DFT results

La14InSn [P4/mmm], neutral vacancy on the La sublattice (site 1 of 5), 32-atom cell, from the pure elements / r2SCAN+SOC (remark: doubtful: it includes the strain energy of another functional's geometry) / defect formation enthalpy ΔHf: 1.41 eV
Pd2In3 [P-3m1], Fe on the Pd site, 1 in 12 / HISS (remark: doubtful) / near-Fermi-level density of states (DOS, window half-width ≈ 0.4 eV): 0.238 states/eV per atom
CrFeRh14 [P4/mmm] / GGA-PBEsol / near-Fermi-level density of states (DOS, window half-width ≈ 0.4 eV): 1.240 states/eV per atom / spin polarization ratio near the Fermi energy: 7.51 % / maximum spin magnetic moment on a single atom: 2.793 μ_B
ScAl5N6 [P31m], (10-10) surface plane, 4.8 Å film / HISS / VBM depth below vacuum: 6.80 eV
AuCr4GaS8 [F-43m] / r2SCAN+rVV10 (remark: not the ground state) / maximum spin magnetic moment on a single atom: 2.878 μ_B
ZrSSe [P6_3mc], neutral O interstitial, 24-atom cell, from the pure elements / r2SCAN+rVV10 (remark: doubtful: it includes the strain energy of another functional's geometry) / defect formation enthalpy ΔHf: -1.26 eV
FeCo2NiSe6 [R3], Pt substituting for Co (site 2 of 2), 1 in 6 / GGA-PBEsol / substitution energy E_sub: 0.26 eV
pyrite-type iridium disulfide / HSE06 hybrid DFT (remark: doubtful: it includes the strain energy of another functional's geometry) / heat of formation: -0.38 eV atom⁻¹ [experiment: IrS2 (Pnma): formation enthalpy = -138 kJ/mol]
Mn2GaB2 [Cmmm] / SevenNet-l3i5 (machine-learned potential) / volume: 9.3 Å^3/atom
GdCuO3 [R-3c], Cd substituting for Cu, 1 in 8 / PBEsol+DMFT / largest persistent d-electron local moment in the paramagnet: 0.173 μ_B / max. d-shell μ_inst: 0.952 μ_B
perovskite gadolinium indate, neutral In-on-Gd antisite, 40-atom cell / r2SCAN meta-GGA / cell spin magnetic moment: 49 μ_B / maximum spin magnetic moment on a single atom: 6.757 μ_B
CoNi7 [P-6m2] / r2SCAN meta-GGA / near-Fermi-level density of states (DOS, window half-width ≈ 0.4 eV): 1.341 states/eV per atom / spin polarization ratio near the Fermi energy: -78.90 % / maximum spin magnetic moment on a single atom: 2.054 μ_B